A surface N atom (bonded to 3 H and Si; donating an H bond to N, donating an H bond to O; level with the adsorbate-free surface's top heavy atom) beside reacted CF3COOH (split into C2F3O2 (with no bond to the surface) and H (on N)) on β-Si3N4 (0001) facet functionalized with NH2 at 6.0/nm² and NH at 6.0/nm² (at a coverage of 0.67/nm²) was studied in r2SCAN+rVV10 (remark: other products may be lower), where its shortest bond length N-H equals 1.02 Å, its longest bond length N-H equals 1.06 Å, its bond length N-Si equals 1.83 Å, its hydrogen-bond length from H to its acceptor (donated to N) equals 1.82 Å and its hydrogen-bond length from H to its acceptor (donated to O) equals 1.60 Å.
Within r2SCAN+rVV10, a surface N atom (bonded to 3 H and Al; donating 2 H bonds to F, donating 2 H bonds to N; level with the adsorbate-free surface's top heavy atom) beside reacted hexafluorobutadiene (split into C4HF5 (with H from the slab, on N) and F (with no bond to the surface)) on (0001) face of AlN with three quarters of its outermost aluminum atoms bound to NH2 and the remainder to NH3 (at a coverage of 1.00/nm²) (remark: the slab has an unscreened polarization field; other products may be lower) is found to have a shortest bond length N-H of 1.01 Å, a longest bond length N-H of 1.13 Å, a bond length N-Al of 1.89 Å, a shortest hydrogen-bond length from H to its acceptor (donated to N) of 2.01 Å and a shortest hydrogen-bond length from H to its acceptor (donated to F) of 1.31 Å.
An N atom (bonded to 2 H and N) of intact adsorbed N2H4 on amorphous Al2O3 with 7.2 F per nm² (coverage 0.90 per nm²) was studied in r2SCAN+rVV10 (remark: one small patch, and a learned potential made the glass; the surface is metastable, as it has a lower form), where its shortest bond length N-H equals 1.01 Å, its longest bond length N-H equals 1.02 Å, its bond length N-N equals 1.45 Å and its height above the adsorbate-free surface's top heavy atom equals 0.7 Å.